First-principles data

Crystal; Case; Method; Remark; Result
amorphous Al2O3 film surface with an areal OH density of 7.2/nm²; "reaction O-H* + Ru(EtCp)2 → O-Ru(EtCp)* + EtCpH (Ru(EtCp)2 = bis(ethylcyclopentadienyl)ruthenium) at a full inhibitor layer of aniline (bound by aniline + OH* → C6H6N* + H2O; 4.5 per nm²), less one molecule per cell,, 1.11 nm² cell"; r2SCAN+rVV10; "not checked against measurements; a surface atom is drawn up, over an unknown barrier; crowded by its periodic images; from a constrained structure, not a true saddle; one patch of a glass that a learned potential made; the slab has a lower form"; reaction barrier from the adsorbed state 4.76 eV
β-Si3N4(0001) surface with 6.0 NH2/nm² and 6.0 NH/nm²; reaction N-H* + SiH4 → N-SiH3* + H2 (first ligand exchange), 1.50 nm² cell; ωB97M-V//r2SCAN+rVV10 with a CCSD(T) cluster correction; r2SCAN+rVV10 missed its lab check on barriers; "energy barrier measured from the adsorbed state 1.68 eV; apparent activation energy (TS relative to the separated reactants) 1.42 eV; reverse barrier from the adsorbed products 2.09 eV; effective energy barrier including the desorption step (largest climb from any state to any later state) 1.68 eV"
Si0.5Ge0.5(100)-(2×1), with one H on each dimer atom; etch step (*Ge)2(*SiH)GeH + H2O(g) + H2O(g) → (*Ge)2(*SiH)Ge(OH) + H2(g) + H2O(g) (H2O replacing H, with a second H2O as the proton's relay), 1.22 nm² cell; r2SCAN+rVV10; "this method missed its lab check on barriers; one random arrangement of the alloy"; "energy barrier from the adsorbed state 1.69 eV; energy of the transition state relative to the isolated reactants 1.03 eV; reverse barrier from the adsorbed products 1.59 eV; overall activation barrier including product desorption (maximum energy increase from any state to a subsequent one) 1.69 eV"
amorphous SiO2 with 4.1 Si-CH3 per nm²; etch step (*O)3Si(CH3) + HF(g) → (*O)2SiF(CH3) + *OH (HF breaking the Si-O back bond), at the Si that starts bonded to O at 1.61, O at 1.64, O at 1.66 and C at 1.84 Å, whose 1.66 Å bond breaks, 1.45 nm² cell; HSE06-D3(BJ)//r2SCAN+rVV10; "r2SCAN+rVV10 missed its lab check on barriers; may include the release of crowding strain; one patch of a glass that a learned potential made; one site of one small amorphous model"; "activation energy E_a with respect to the adsorbed reactant state 1.31 eV; E(TS) − E(separated reactants) 0.91 eV; reverse barrier 2.49 eV"
amorphous HfO2 film surface with an areal OH density of 6.7/nm²; reaction GaMe3 → GaMe2* + Me* (GaMe3 = trimethylgallium), 1.19 nm² cell; HSE06-D3(BJ)//r2SCAN+rVV10; "r2SCAN+rVV10 missed its lab check on barriers; one patch of a glass that a learned potential made"; "reaction barrier from the adsorbed state 0.81 eV; apparent barrier (transition state vs. separated reactants) -0.43 eV"
clean (001) surface of silicon with 2×1 periodicity; "reaction Al (second layer) + Si (top layer) → Al (top layer) + Si (second layer) (direct exchange between the top two layers; the two bonded atoms swap places directly, with no adatom or vacancy to help), 2.36 nm² cell"; r2SCAN+rVV10; not checked against measurements; "forward reaction barrier, E_a,fwd 1.52 eV; reverse barrier from an intermediate 1.91 eV"
F-terminated Si(100)-(2×1), one F per dimer atom; etch step (*Si)2(*SiF)Si• + COF2(g) → (*Si)2(*SiF)SiF + COF(g) (the dangling bond taking F from COF2), 1.18 nm² cell; r2SCAN+rVV10; "this method missed its lab check on barriers; semilocal DFT tends to lower or remove radicals' barriers"; "energy barrier from the adsorbed state 1.25 eV; energy of the transition state relative to the isolated reactants 0.82 eV; reverse barrier from the adsorbed products 1.60 eV; overall activation barrier including product desorption (maximum energy increase from any state to a subsequent one) 1.25 eV"
amorphous TiO2 film surface with an areal OH density of 4.1/nm²; reaction O-H* + MoF6 → O-MoF5* + HF (with that O pulled off the surface in the product's settled form), 1.46 nm² cell; rev-vdW-DF2//r2SCAN+rVV10; "r2SCAN+rVV10 missed its lab check on barriers; a higher saddle may lie on the way; an unconfirmed saddle; one patch of a glass that a learned potential made"; "reaction barrier from the adsorbed state 0.60 eV; apparent barrier (transition state vs. separated reactants) -0.02 eV"